Within r2SCAN+rVV10, the band of the umbrella of CH3 bonded to N (mixed with the antisymmetric deformation of CH3 bonded to Si; 2 modes per cell) at the reacting site before the step SiMe3* → SiMe2* + Me* (earlier: SiMe3(NMe2) dissociates at its bond to NMe2) on pristine Ir(111) slab (simulation cell of 1.0 nm²) is found to have a relative weight of the specified vibration in the band of 71 %.

Within r2SCAN+rVV10, the band of the rock of CH3 bonded to Al (the higher in wavenumber of 2 such; 2 modes per cell) at the reacting site after the step O-SiMe3* + AlMe3 → O-AlMe2* + SiMe4 (earlier: SiMe3(NMe2) binds at O-H and loses NMe2 as HNMe2) on hydroxylated alpha-Al2O3 (0001) carrying 15.3 × 10¹⁴ bridging OH/cm² (simulation cell of 1.4 nm²) (remark: the product may have lower forms) is found to have a relative weight of the specified vibration in the band of 50 %.

Within r2SCAN+rVV10, the band of the bend of CH bonded to two C and two Ru (mixed with the bend of CH bonded to two C and Ru; C-C stretch of CH bonded to two C and Ru; the 2nd highest in wavenumber of 3 such; one mode per cell) at the reacting site after the step RuCp2 → C10H9Ru* + H* (RuCp2 dissociates at a C-H bond of a ring) on bare Ru(0001) (1.0 nm² cell) (remark: the product may have lower forms) is found to have a relative weight of the specified vibration in the band of 34 %.

Within r2SCAN+rVV10, the band of the rock of CH3 bonded to Al (mixed with the Al-C stretch of CH3 bonded to Al; the 3rd highest in wavenumber of 4 such; one mode per cell) at the reacting site before the step AlMe2* → AlMe* + Me* (earlier: AlMe3 monomer dissociates at its bond to Me) on bare amorphous InGaZnO4 (1.2 nm² cell) (remark: one small patch, and a learned potential made the glass) is found to have a relative weight of the specified vibration in the band of 66 %.

The band of the rock of CH3 bonded to Si (the highest in wavenumber of 3 such; 3 modes per cell) at the reacting site before the step O-SiMe3* + BCl3 → O-BCl2* + SiMe3Cl (earlier: SiMe3(NMe2) binds at O-H and loses NMe2 as HNMe2) on α-cristobalite SiO2(101) with a single-silanol density of 4.9 nm⁻² (simulation cell of 1.6 nm²) was studied in r2SCAN+rVV10, where its relative weight of the specified vibration in the band equals 68 %.

Within r2SCAN+rVV10, the band of the Hf-O stretch of OH bonded to two Hf (mixed with the bend of OH bonded to two Hf; the higher in wavenumber of 2 such; one mode per cell) at the reacting site before the step O-H* + O-HfCl3* → (O)2HfCl2* + HCl (earlier: HfCl4 binds at O-H and loses Cl as HCl) on hydroxylated m-HfO2(-111) surface (OH coverage: 2.3 nm⁻² terminal, 2.3 nm⁻² bridging) (simulation cell of 1.3 nm²) (remark: less sure, as it couples to atoms that were held) is found to have a relative weight of the specified vibration in the band of 46 %.

The band of the symmetric stretch of H bonded to B and Mo (mixed with the antisymmetric stretch of H bonded to B and Mo; the 2nd highest in wavenumber of 3 such; one mode per cell) at the reacting site after the step BH3 → BH2* + H* on pristine Mo(110) slab (simulation cell of 1.1 nm²) was studied in r2SCAN+rVV10 (remark: the product may have lower forms), where its relative weight of the specified vibration in the band equals 69 %.

Within r2SCAN+rVV10, the band of the rock of CH3 bonded to N (the lower in wavenumber of 2 such; 2 modes per cell) at the reacting site before the step N-Hf(NH2)(NEtMe)2* + NH3 → N-Hf(NH2)2(NEtMe)* + HNEtMe (earlier: Hf(NEtMe)4 binds at N-H and loses NEtMe as HNEtMe, then NH3 replaces the grafted group's NEtMe with NH2, releasing HNEtMe) on β-Si3N4(0001) with 6.0 NH2/nm² and 6.0 NH/nm² (simulation cell of 1.5 nm²) is found to have a relative weight of the specified vibration in the band of 74 %.